Compound, Space group, Case, Theory, Remark, Result, observed
Sb₂GeO₅, Cmc2₁, -, hybrid DFT (HSE06), -, calculated smallest direct gap 3.614 eV, -
lithium barium iridium hydride LiBaIrH₆, F4̄3m, -, PET-MAD-S 1.6 (machine-learned potential), -, lowest zone-center optical phonon frequency (negative if imaginary) -46.92 cm-1, -
magnesium palladium telluride MgPdTe, F4̄3m, -, DFT (r2SCAN), -, atomic volume 21.4 Å3/atom, -
rhombohedral NbKO₃, R3m, uniaxial [11̄00] strain of -1.5%, DFT (r2SCAN), -, c lattice constant 7.002 angstrom; calculated density 4.615 g cm⁻³; mean NN distance 2.063 angstrom; shortest Nb–X distance (X in the first shell) 1.873 angstrom; maximum distance from Nb to its first-shell neighbors 2.184 angstrom; average strain perpendicular to the loading direction 0.545 %, unstrained NbKO3 (Amm2): density 4.59 g/cm³ (298 K)
AgPt₅ intermetallic, C2/m, -, hybrid DFT (HSE06), -, electronic DOS in a window of about ±0.2 eV centered on the Fermi energy 0.794 states/eV per atom, -
titanium molybdenum aluminum carbide Ti₂MoAlC₂, P3m1, -, hybrid DFT (HSE06), -, calculated bandgap energy 0.00 eV, -
ordered VOI₀.₅Br₁.₅, P1, -, r2SCAN+rVV10, -, calculated bandgap energy 0.82 eV, -
Ga₂BNSb₂, Imm2, -, PET-MAD-S 1.6 (machine-learned potential), -, lowest zone-center optical phonon frequency (negative if imaginary) 64.56 cm-1, -
VPd7, Fm-3m, -, DFT (r2SCAN), -, lowest zone-center optical phonon frequency (negative if imaginary) 63.32 cm-1, -
Ba₄AsBiO, I4mm, -, hybrid DFT (HSE06), doubtful: it includes the strain energy of another functional's geometry, enthalpy of formation -1.64 eV/atom, -
HfTi₂ intermetallic, P6̄m2, -, vdW-DF3-opt1, -, enthalpy of formation 0.07 eV/atom, -
sodium lithium calcium phosphide Na₂Li₂CaP₂, R3̄m, -, WC, -, lowest zone-center optical phonon frequency (negative if imaginary) 129.3 cm-1, -
CaLaZnIn, Imm2, -, DFT-PBEsol, -, cell parameter a 5.333 angstrom; b 5.333 angstrom; c lattice constant 7.544 angstrom; calculated density 5.560 g cm⁻³; mean NN distance 3.262 angstrom; average distance from Ca to its 8 nearest neighbors 3.266 angstrom, -
LaPdZn₂ intermetallic, R3m, -, SevenNet-l3i5 (machine-learned potential), without LO-TO splitting, ω_max(Γ) 190 cm-1, -
β-Ga₂O₃, C2/m, "(001) biaxial strain, ε = +1%", DFT-PBEsol, -, ΔE vs. the undeformed cell 2.159 meV atom⁻¹; average of the two in-plane principal stresses (tension taken as positive) 3.269 GPa, -
ZnRb₂GeS₄, I4̄2m, in the Rb₂ZnGeSe₄ lattice, DFT (r2SCAN), -, lowest zone-center optical phonon frequency (negative if imaginary) 24.05 cm-1, -
manganese yttrium bismuth oxide Mn₂YBiO₆, R3, -, HISS, -, electron band mass 1.07 m_e, -
Rb₄HI₃, Cmmm, -, DFT-PBEsol, doubtful, electron band mass 0.88 m_e, -
BaGeF, R-3m, -, DFT-PBEsol, -, C33 91.13 GPa; C44 34.10 GPa; Voigt-Reuss-Hill Poisson ratio ν_VRH 0.270; longitudinal wave speed c_L in a polycrystal 4.123 km s⁻¹; polycrystalline shear wave velocity 2.316 km s⁻¹; Debye temperature Θ_D from the average sound velocity 268.9 K, -
lithium sodium hafnium telluride Li₂Na₂HfTe₄, C222, -, DFT-PBEsol, -, lowest zone-center optical phonon frequency (negative if imaginary) -40.81 cm-1; mean clamped-ion dielectric constant 2.874; orientationally averaged refractive index in the long-wavelength limit 1.695, -
strontium nickel gallium germanide SrNiGaGe₂, I4mm, in the SrNiSnGe₂ lattice, DFT-PBEsol, -, ρ_0λ along c 16.69 10⁻¹⁶ Ω m², -
TaGe2, P6222, -, hybrid DFT (HSE06), -, lowest zone-center optical phonon frequency (negative if imaginary) 68.23 cm-1, -
Sc₂HfAu intermetallic, P4/mmm, -, vdW-DF-cx, -, lowest zone-center optical phonon frequency (negative if imaginary) 81.26 cm-1, -
TiHfN₂S, I4mm, "(001) biaxial strain, ε = +0.5%", DFT-PBEsol, -, lowest zone-center optical phonon frequency (negative if imaginary) 63.00 cm-1, -
cesium zirconium chloride Cs₂ZrCl₆, P3̄m1, uniaxial [11̄00] strain of +1.5%, vdW-DF-cx, -, "ΔE vs. the undeformed cell 0.401 meV atom⁻¹; uniaxial stress (+ tensile, − compressive) 0.402 GPa", -
Cu₂SiTe₃, Cmc2₁, -, DFT (r2SCAN), -, bulk elastic modulus 58 GPa, -
cesium sodium bismuth fluoride CsNa₂BiF₆, R3, -, DFT-PBEsol, -, bulk elastic modulus 28 GPa, -
Ti₃Rh intermetallic, Pm3̄n, -, PET-OMAD-S (machine-learned potential), without LO-TO splitting, ω_max(Γ) 286 cm-1, -
InGaAsSb, P4mm, +0.75% biaxial strain in the (001) plane, DFT (LDA), -, atomic volume 24.9 Å3/atom, -
Bi2O2ClI, P4mm, -, DFT (r2SCAN), -, atomic volume 22.5 Å3/atom, -
La₄Ba₂SO₇, R3m, "(0001) biaxial strain, ε = +3%", PET-OMAD-S+D3(BJ) (machine-learned potential), -, lowest zone-center optical phonon frequency (negative if imaginary) 27.94 cm-1, -
Mg₆NPSb₂, Fm3̄m, -, DFT-PBEsol, -, lowest zone-center optical phonon frequency (negative if imaginary) -76.01 cm-1; birefringence (n_e − n_o) 0.000, -